Computed values

a 6-atom Zn cluster on bare NiAl(110) (lowest form found, unreacted with the surface) was studied in RPBE (remark: the same calculation in r2SCAN+rVV10 missed its lab check; a larger cell may hold a lower, longer shape), where its binding energy per atom against isolated adatoms (positive if bound) equals 0.12 eV, its energy to detach one atom as an isolated adatom equals 0.06 eV, its energy per atom relative to the bulk metal equals -0.05 eV, its binding energy per atom against free atoms (positive if bound) equals 0.79 eV, its energy to split into adsorbed clusters of 4 and 2 atoms equals 0.40 eV and its energy to split into adsorbed clusters of 3 and 3 atoms equals 0.31 eV.
Ru4 cluster adsorbed on monolayer MoTe2 (most stable configuration found, no reaction with the surface) was studied in HSE06+D3(BJ)//r²SCAN+rVV10 (remark: the same calculation in r2SCAN+rVV10 missed its lab check; an atom lies within the surface; includes the cost of raising sunken adatoms to the surface; rests on an intact structure that is metastable against reacting with the surface; the program warned about an electronic state; the flat form isn't level), where its binding energy per atom against isolated adatoms (positive if bound) equals -0.58 eV.